First-principles data

| crystal | space group | functional | result |
|---|---|---|---|
| rhombohedral In4Bi3 | R-3 | r2SCAN+rVV10 | C11 59.0 GPa; C12 45.3 GPa; C13 38.9 GPa; C33 40.0 GPa; C44 14.1 GPa; C14 -2.4 GPa |
| monoclinic Li11GeAs5 | Cm | r2SCAN | Ge 4s contribution to N(EF) in states per eV per Ge atom 0.017; Ge 4p contribution to N(EF) in states per eV per Ge atom 0.022; As 4s contribution to N(EF) in states per eV per As atom 0.002; As 4p contribution to N(EF) in states per eV per As atom 0.056 |